First-principles data

Compound, Space group, Case, Functional, Remark, Result
intermetallic NbZnGa (100) surface, No. 129, film thickness 3.7 Å, PET-OMAD-S (machine-learned potential), -, surface formation energy 1.8 J/m2
Zr3NbO (zirconium niobium oxide), No. 166, "F_O center, 1 of 7 replaced", r²SCAN+D3(BJ)-ATM, -, energy of substitution 2.4 eV
Ba4TeI4, No. 12, -, r2SCAN, -, smallest interatomic separation 3.378 Å
Sc10In3Te3 (scandium indium telluride), No. 189, "Sn_In center, 1 of 6 replaced", r²SCAN+SOC, doubtful: it includes the strain energy of another functional's geometry, energy of substitution -0.6 eV
intermetallic Mg5Ni, No. 189, "Sn_Mg center (next to 10 Mg and 2 Ni), 1 of 30 replaced", HSE06, doubtful, energy of substitution -0.6 eV
PbCdSnTe3, Imm2, -, r2SCAN, -, lattice parameter along the a axis 4.475 Å; unit-cell edge length b 6.394 Å; length of lattice vector c 13.34 Å; calculated density 7.144 g/cm^3; avg. NN distance rNN 3.081 Å; smallest interatomic separation 3.018 Å
In8P4As3Sb, P3m1, "S substituting for As (site 3 of 3), 1 in 9", HSE06, -, energy of substitution 0.3 eV
MgCdSn2As4, I-4, "Zn substituting for Cd, 1 in 8", r2SCAN, -, lattice parameter along the a axis 6.098 Å; length of lattice vector c 11.96 Å; average nearest-neighbor distance at the 4-coordinate dopant site 2.505 Å; per-atom volume change ΔV/V0 -0.684 %
Cd6Se5Te, P31m, "(10-10) surface, 13.1 Å film", r2SCAN, -, ionization energy 5.9 eV
Ba2CuSi2O7, P-421m, "N substituting for O (site 1 of 3), 1 in 28", r2SCAN, -, total spin magnetic moment of the cell 5 μ_B; largest on-site spin moment 0.706 μ_B
K2LiGaAs2, Cmce, "Zn substituting for Ga, 1 in 4", HSE06, doubtful, total spin magnetic moment of the cell 0.333 μ_B; largest on-site spin moment 0.033 μ_B
MgAgInSeS2, Cm, -, CAM-B3LYP, doubtful: it includes the strain energy of another functional's geometry, mixing energy relative to MgAgInSe3 and MgAgInS3 in the Cm structure 12.45 meV/atom
Fe3O4 (iron oxide), No. 141, "Os_Fe center (6-fold site), 1 of 12 replaced", r2SCAN, doubtful, total spin magnetic moment of the cell 52 μ_B
SrCaIn2Al2Te4Se4, No. 3, -, HSE06, -, heat of formation -1.1 eV/atom
Cd3HgS2Te2, No. 156, -, PET-MAD-S 1.6+D3(BJ) (machine-learned potential), -, elastic stiffness c44 10.91 GPa; Poisson's ratio (Voigt–Reuss–Hill average) 0.371; longitudinal acoustic velocity (polycrystalline average) 3.348 km/s; transverse sound velocity vt of the polycrystalline aggregate 1.516 km/s; Debye temperature from elastic constants 164.4 K
Cd3ZnTe4 (cadmium zinc telluride), No. 8, -, HSEsol, -, calculated energy gap 1.6 eV